DFT results

With RPBE//r²SCAN+rVV10, we obtain for the reaction Ga(CH3)3(g) → Ga(CH3)2* + CH3* (dissociative adsorption; Ga(CH3)2 goes to the As atom and CH3 to the Ga atom) at two bonded surface atoms (bare Ga and bare As) on bare GaAs(110) (1.35 nm² cell) (remark: not checked against measurements) a reactant adsorption energy (negative if bound) of 0.22 eV.